formula	symmetry	system	method	result
cubic Al7Cr	No. 225	neutral Cr vacancy, 32-site supercell	HSE06 hybrid DFT	density of states within about 0.4 eV of the Fermi energy 0.315 states/eV per atom; spin polarization ratio near the Fermi energy 4.16 %; net spin magnetization integrated over the cell 11.38 Bohr magnetons; maximum spin magnetic moment on a single atom 3.675 Bohr magnetons
monoclinic SnTi3O8	No. 3	P incorporated on the O sublattice (site 2 of 4), 1 out of 16	r2SCAN+rVV10	substitution energy 7.20 eV